## IrNi5 (space group P-62m, no. 189)
PBEsol results
magnetization M: 0.64 μB per atom

## Ta3Mo (space group P4/nmm), (001) surface, 13.0 Å film
HSE06 results
remark: doubtful: it includes the strain energy of another functional's geometry
E_surf: 2.75 J/m^2